Computed values

With hybrid DFT (HSE06), we obtain for Nb on Hf's site in monoclinic HfO2 (P21/c) (charge 0, spin 1/2, about C1 symmetry, nucleus: Hf with 7 O at 2.05 to 2.25 Å, 3.45 Å from the atom with the most spin) (remark: hardly checked against measurements for such a metal; the isotropic part lacks core polarization) an isotropic component of the ¹⁷⁷Hf hyperfine tensor of 5.47 MHz and a dipolar ¹⁷⁷Hf hyperfine coupling constant T (A∥ = a_iso + 2T) of -0.15 MHz.